{"formula": "Ti2SnSe6", "sg": "P-3m1", "xc": "GGA-PBEsol", "calculated E_gap [eV]": 0.00}
{"formula": "VGeP", "sg": "I4mm", "xc": "r²SCAN", "lowest ω_opt(Γ) (< 0 if imaginary) [cm⁻¹]": 177.4}
{"formula": "Ca₄BiSeSI", "sg": "I4̄m2", "xc": "DFT-LDA", "bulk elastic modulus [GPa]": 45}
{"formula": "gamma′-TiCo₃", "case": "+1.2% biaxial strain in the (110) plane", "xc": "MEAM (force field)", "elastic strain energy [meV per atom]": 3.638, "mean in-plane stress σ_∥ (positive = tensile) [GPa]": 4.094}
{"formula": "Ag2CdGeS4", "sg": "I-4", "case": "+0.75% biaxial strain in the (001) plane", "xc": "GGA-PBEsol", "average volume per atom [Å^3/atom]": 22.4}
{"formula": "MoAu₃Zn₂", "sg": "P4/mmm", "case": "on the lattice of MoRh3Zn2", "xc": "r²SCAN", "out-of-plane (c-axis) ρλ product [10⁻¹⁶ Ω m²]": 12.84}
{"formula": "Ag₇Sn", "sg": "Fm3̄m", "xc": "GGA-PBEsol", "enthalpy of formation [eV per atom]": -0.02}
{"formula": "Ga₃Al₂BAs₆", "sg": "P3m1", "xc": "BEEF-vdW", "average volume per atom [Å^3/atom]": 22.4}
{"formula": "CsRbK₂ZnAs₂", "sg": "R3m", "xc": "r²SCAN", "average volume per atom [Å^3/atom]": 40.3}
{"formula": "HfZrSnS6", "sg": "Cm", "xc": "r2SCAN+rVV10", "enthalpy of formation [eV per atom]": -1.42}
{"formula": "Ca2IrH5", "sg": "I4mm", "case": "on the lattice of Sr2IrH5", "xc": "HSE", "calculated E_gap [eV]": 1.58}
{"formula": "CsRbIn₂Cl₆", "sg": "Cm", "xc": "HSE", "calculated E_g^dir [eV]": 4.219}